PBEsol predicts that Ge6Se5Te (C2/m) has a cell volume per atom of 22.1 A^3/atom.
mBEEF predicts that MgCd2Sn2Te5 (R-3m) has a cell volume per atom of 29.1 A^3/atom.
r²SCAN gives BaCu4P2 (R-3m) a cell volume per atom of 16.6 A^3/atom.
r²SCAN predicts that AuNiF6 (P-3) has a cell volume per atom of 12.6 A^3/atom.